IPt6Te7 [Cm], two dopants in close proximity | DFT-HSE06 (remark: doubtful: it includes the strain energy of another functional's geometry) | energy of the pair relative to the two isolated defects: -0.199 eV
Co3Ni2RuTa2 [Cmmm] | PBEsol+SOC | magnetic moment: 0.26 Bohr magnetons per atom
Hf4S3Se4Te [P3m1], Zr replacing Hf (site 2 of 4), 25% Zr doping | HSE06+D3(BJ) | mean density of states in a window of roughly ±0.4 eV centred on E_F: 0.150 states/eV per atom
Mn5Ti4W [P4/mmm] | MACE-MPA-0 (machine-learned potential) | Voigt–Reuss–Hill shear modulus: 79.10 GPa | Hill-averaged Young's modulus: 209.2 GPa | elastic constant C11: 350.6 GPa | elastic constant C12: 119.1 GPa | elastic constant C13: 120.7 GPa | elastic constant C33: 345.8 GPa